## aqueous oxidation of the Si-C bond in Si(OH)F2-CH2SiH3, a cluster model of SiC or SiCO, by H2O2, extra explicit H2O: 3, etchant: 1 mol/L, reaction type: multistep oxidation
DLPNO-CCSD(T)/CBS//B3LYP-D4 plus ωB97M-V/SMD solvation results
remark: this method missed its lab check; the change with temperature is unreliable
log10 of the Eyring rate per bond in s⁻¹ (80 °C, 1 mol/L of etchant): -8.3

## two-HF pathway for Si–N cleavage in the Si(CH3)(OH)2-NHSiH3 model of SiCN in aqueous solution, reactants plus 3 explicit H2O, preformed etchant complex conc. 1 M, associative mechanism
LC-ωPBE-D3(BJ)/SMD//B3LYP-D4 results
remark: this method missed its lab check; the change with temperature is unreliable; ωB97M-V's Si-N barriers are far below those from measured etch rates
log10 of the Eyring rate per bond in s⁻¹ (80 °C, 1 mol/L of preassociated etchant): 5.3

## MoO2(OH)–OMoO2OH + H2O (aqueous Mo–O cleavage, MoO3 cluster model), hydrolysis in pure water, 2 additional explicit water molecules
LC-ωPBE-D3(BJ)/SMD//B3LYP-D4 results
remark: this method missed its lab check; the change with temperature is unreliable; the metal has fewer neighbors than in many solids, so may react far more easily than its film; the metal may hold too few waters; ωB97M-V's barriers on metals are below measured ones; forms with a further bridge, which can be much lower, were left out
log10 of the Eyring rate per bond in s⁻¹ (80 °C, in pure water): 5.6
log10 of the Eyring rate per bond in s⁻¹ (160 °C, in pure water): 5.2

## aqueous Sc-O scission with H2O2 as the etching species (no O-O cleavage, ScCl2(H2O)-OSc(OH)2(H2O) cluster for Sc2O3), with 3 extra explicit water molecules and 1 M etchant, route where the new group first attaches to the metal
ωB97M-V/C-PCM//B3LYP-D4 results
remark: this method missed its lab check; the change with temperature is unreliable; the metal has fewer neighbors than in many solids, so may react far more easily than its film; the metal may hold too few waters; ωB97M-V's barriers on metals are below measured ones; forms with a further bridge, which can be much lower, were left out
log10 of the Eyring rate per bond in s⁻¹ (80 °C, 1 mol/L of etchant): 4.8

## SiGe oxide etching by OH⁻(aq) (cluster Ge(OH)3-OSiH3, Ge-O bond broken), plus 6 explicit H2O, etchant conc. 1 M, proceeding associatively
ωB97M-V/C-PCM//B3LYP-D4 results
remark: this method missed its lab check; the change with temperature is unreliable
log10 of the Eyring rate per bond in s⁻¹ (80 °C, 1 mol/L of etchant): 7.7

## aqueous cleavage, by acid hydrolysis with H3O⁺, of the Zr-O bond of ZrF3-OSi(OH)3 in a cluster model of zirconium silicate, explicit solvation by 3 extra waters, 1 molar etchant, hydrolytic mechanism
ωB97M-V/C-PCM//B3LYP-D4 results
remark: this method missed its lab check; the change with temperature is unreliable; B3LYP-D4 and ωB97M-V disagree, so the saddle may be misplaced; the metal has fewer neighbors than in many solids, so may react far more easily than its film; the metal may hold too few waters; ωB97M-V's barriers on metals are below measured ones; forms with a further bridge, which can be much lower, were left out
log10 of the Eyring rate per bond in s⁻¹ (80 °C, 1 mol/L of etchant): 12.9
log10 of the Eyring rate per bond in s⁻¹ (160 °C, 1 mol/L of etchant): 13.0

## Si-Si bond-breaking attack of NH2O⁻(aq) on the SiH2F-SiH3 cluster model of silicon, plus 3 explicit H2O, etchant conc. 1 M, proceeding associatively
r²SCAN-D4/SMD//B3LYP-D4 results
remark: this method missed its lab check; the change with temperature is unreliable; rough, as its top isn't a saddle
log10 of the Eyring rate per bond in s⁻¹ (80 °C, 1 mol/L of etchant): 2.3

## reaction of H3O⁺(aq) with the ZnTe model cluster Zn(OH)(H2O)2-TeH that hydrolyzes the Zn–Te bond, explicit solvation by 3 extra waters, 1 molar etchant, hydrolytic mechanism
LC-ωPBE-D3(BJ)/SMD//B3LYP-D4 results
remark: this method missed its lab check; the change with temperature is unreliable; the metal has fewer neighbors than in many solids, so may react far more easily than its film; the metal may hold too few waters; ωB97M-V's barriers on metals are below measured ones
log10 of the Eyring rate per bond in s⁻¹ (80 °C, 1 mol/L of etchant): 6.4
log10 of the Eyring rate per bond in s⁻¹ (160 °C, 1 mol/L of etchant): 7.8